Simulation summary

## PdHf2Si2 (space group Immm), substitutional Al impurity at the Si site, 1/16 substitution
PBEsol results
DOS within ~0.4 eV of EF: 0.546 states/eV per atom

## Au3Ag2 (space group P4/m), neutral Ag interstitial, 30-atom cell
PBEsol results
DOS within ~0.4 eV of EF: 0.252 states/eV per atom